Within r2SCAN with HSE06 band edges, the point defect V_O in Bi₆SeO₁₂ (space group R-3) (18f site at (0.04, 0.16, 0.89), in equilibrium with the host's decomposition products) (remark: further charges may be stable) is found to have a formation energy with Fermi level at valence band top (charge +2) of -2.22 eV, a formation energy with Fermi level at valence band top (charge +1) of -0.51 eV and a formation energy with Fermi level at valence band top (charge 0) of 0.11 eV. Within r2SCAN, ordered CaSe₀.₅S₀.₅(10-17) (space group R-3m) (a half layer of Se termination above Ca) is found to have an outer atoms move out from slab middle (Se) of 0.11 Å. Within HSE06, the Si_Ge-V_Ge complex in rutile GeO₂ (space group P4₂/mnm) (remark: Si_Ge–v_Ge(-4) may not be converged; Si_Ge–v_Ge can rearrange into a lower defect; v_Ge(-4) may not be converged; v_Ge can rearrange into a lower defect) is found to have a binding energy (positive if they attract) (Fermi level at the conduction band's bottom) of 0.22 eV. Within r2SCAN, glaserite K₃Na(SO₄)₂(0001) (a half layer of K termination above O) is found to have a surface energy of 0.38 J/m2.